DFT results

When the point defect H$_{i}^{×}$ in TaKO$_3$ [No. 65] (30-atom simulation cell) is calculated with HSE06, the theoretical largest energy gap near the Fermi level is 3.683 eV and the theoretical HOMO-LUMO gap is 0.000 eV. As measured, undoped TaKO3 (perovskite, Pm-3m) has a band gap of 3.5 eV.

We ran HISS on Co$_2$N [No. 58] and found that its theoretical band-gap energy is 0.00 eV.

When the (11-20) surface of BaIrGeO6 [P312] (7.7 Å film) is calculated with HSE06 (remark: not the ground state), the largest single-site spin moment (m$_{max}$) is 1.299 μ_B.

We ran r2SCAN+SOC on the (0001) Cu$_2$Ir$_3$ surface [No. 166] (slab thickness = 10.7 Å) and found that its electronic density of states near the Fermi level (within about 0.2 eV) is 1.294 states/eV per atom.

We ran r2SCAN on the point defect Mg$_{Au}^{×}$ in GaAu$_2$MgBa [No. 119] (25-atom simulation cell) and found that its electronic density of states near the Fermi level (within about 0.4 eV) is 0.525 states/eV per atom.

When the point defect Ru$_{Sn}$ in L12 SnPd$_3$ [No. 221] (1 in every 8 substituted) is calculated with r2SCAN+rVV10 (remark: doubtful: the moment doesn't fit the electron count, so bands are partly filled on this k-mesh), the total spin moment m$_s$ of the cell is 4.297 μ_B and the largest single-site spin moment (m$_{max}$) is 2.614 μ_B.

When the point defect Va$_{Ce}^{×}$ in IrCeSb [No. 62] (24-atom simulation cell) is calculated with revTPSS, the theoretical HOMO-LUMO gap is 0.000 eV.

We ran HSE06 on the (010) Sc$_5$YP$_6$ surface [No. 12] (slab thickness = 11.3 Å) and found that its theoretical band-gap energy is 0.00 eV.

We ran r2SCAN on Zn$_3$AuSr$_2$ [No. 69] and found that its unit-cell edge length a is 8.498 angstrom, its unit cell dimension b is 9.032 angstrom and its c-axis lattice parameter is 15.62 angstrom.

We ran PET-MAD-S 1.6 (machine-learned potential) on SnAg$_2$RaS$_4$ [No. 23] and found that its bulk modulus K is 34 GPa.

When Pd substituting for Al in wurtzite AlN [P63mc] (1 in 36) is calculated with r2SCAN+rVV10, the total spin moment m$_s$ of the cell is 3 μ_B and the largest single-site spin moment (m$_{max}$) is 1.178 μ_B.

We ran HSE06 on the (10$\bar{1}$0) AlGa$_2$Sb$_3$ surface [No. 186] (slab thickness = 3.7 Å) and found that its theoretical E$_g$^dir is 1.927 eV.

When ZnBeS$_2$ [No. 122] is calculated with PBEsol, the E$_f$ is -0.96 eV atom⁻¹.

When the point defect Yb$_{Si}$ (site 1 of 2) in keatite (SiO$_2$) (1 in every 12 substituted) is calculated with PBEsol, the unit-cell edge length a is 7.634 angstrom, the c-axis lattice parameter is 8.907 angstrom, the avg. dopant–NN distance (4 neighbors) is 2.036 angstrom and the volumetric strain based on volume per atom is 1.212 %.

When MgNi4As2 [P42/mnm] is calculated with PBEsol, the bulk modulus K is 154 GPa.

When Sn$_2$Pt$_7$PdZr$_8$Ge$_2$Si$_4$ [No. 8] is calculated with PBEsol, the E$_f$ is -1.01 eV atom⁻¹.

We ran r2SCAN on the point defect Re$_{Ta}$ in L21 AlCo$_2$Ta (1 in every 8 substituted) and found that its substitution energy is 1.33 eV.

When the point defect Ge$_{Si}$ (next to 4 Hf, 2 Si and 3 Zr) in ZrHfSi$_2$ [No. 38] (1 in every 12 substituted) is calculated with PBEsol, the electronic density of states near the Fermi level (within about 0.4 eV) is 0.319 states/eV per atom.

We ran PET-OMat-S (machine-learned potential) on the point defect Mg$_{Mn}$ (site 2 of 4) in Mn$_{13}$Si$_3$ [No. 221] (1 in every 26 substituted) and found that its substitution energy is 1.08 eV.

We ran HSE06 on the (001) surface of AuCu3Al2 [I41/amd] (23.0 Å film) and found that its WF is 4.57 eV.

When the (11$\bar{2}$0) NbHf$_3$N$_4$ surface [No. 166] (slab thickness = 4.7 Å) is calculated with optPBE-vdW, the WF is 3.96 eV.

We ran optB88-vdW on CsRbSr2Sb2 [P4mm] and found that its bulk modulus K is 17 GPa.

We ran r2SCAN on CrCsTe$_2$ [No. 160] and found that its largest single-site spin moment (m$_{max}$) is 3.412 μ_B.

When the point defect Te$_{Se}$ (site 2 of 5) in Sn$_4$TaSe$_{10}$ [No. 164] (1 in every 30 substituted) is calculated with r2SCAN+D3(BJ), the substitution energy is 0.65 eV.

When the (100) IrZrBa surface [No. 129] (slab thickness = 9.3 Å) is calculated with optB88-vdW, the theoretical band-gap energy is 0.00 eV.

When LuAuSi [P-6m2] is calculated with r2SCAN+SOC, the theoretical band-gap energy is 0.00 eV.

We ran HSE06 on Cu4Ge2SeS5 [P1] and found that its excess enthalpy over a mechanical mixture of Cc Cu$_2$GeSe$_3$ and Cc Cu$_2$GeS$_3$ is 8.280 meV/atom.

When the (0001) U$_2$N$_3$ surface [No. 164] (slab thickness = 17.0 Å) is calculated with PBEsol, the WF is 3.99 eV.

When TaNb3Co8Ga4 [Pm-3m] is calculated with WC, the theoretical band-gap energy is 0.00 eV.

When TiW4 [I4/m] is calculated with mBEEF, the electronic density of states near the Fermi level (within about 0.2 eV) is 0.564 states/eV per atom.

When the point defect Cd$_{Ti}$ in AlTi$_3$C [No. 166] (1 in every 21 substituted) is calculated with PBEsol, the substitution energy is 2.72 eV.

We ran HSEsol on Nb$_2$SiSSe [No. 156] and found that its theoretical band-gap energy is 0.00 eV.